First-principles data

According to r²SCAN+rVV10, a free-standing (201) film of 5 cation layers cut from antipolar orthorhombic (Pbca) HfO2 (indexed on a 10.0 × 5.2 × 5.0 Å cell, bare) (remark: not checked against measurements; it may have no barrier to the lower form; only metastable) has an effective coordination number (ECN) in cation layer 1, counting from the face with higher E$_{vac}$ of 5.3, an effective coordination number (ECN) in cation layer 2, counting from the face with higher E$_{vac}$ of 6.4, an effective coordination number (ECN) in cation layer 3, counting from the face with higher E$_{vac}$ of 6.8, an effective coordination number (ECN) in cation layer 4, counting from the face with higher E$_{vac}$ of 6.5 and an effective coordination number (ECN) in cation layer 5, counting from the face with higher E$_{vac}$ of 4.9.

According to r²SCAN+rVV10, a freestanding Hf$_{0.5}$Zr$_{0.5}$O$_{2}$ membrane with (110) faces and 8 cation layers, derived from the monoclinic P21/c polymorph (Hf and Zr on alternating planes, each surface covered with 3 H$_{2}$O per 38 Å² cell) (remark: not checked against measurements; sensitive to the arrangement of H) has an effective coordination number (ECN) in cation layer 1, counting from the face with higher E$_{vac}$ of 6.6, an effective coordination number (ECN) in cation layer 2, counting from the face with higher E$_{vac}$ of 6.8, an effective coordination number (ECN) in cation layer 3, counting from the face with higher E$_{vac}$ of 6.7, an effective coordination number (ECN) in cation layer 4, counting from the face with higher E$_{vac}$ of 6.8, an effective coordination number (ECN) in cation layer 5, counting from the face with higher E$_{vac}$ of 6.8 and an effective coordination number (ECN) in cation layer 6, counting from the face with higher E$_{vac}$ of 6.7.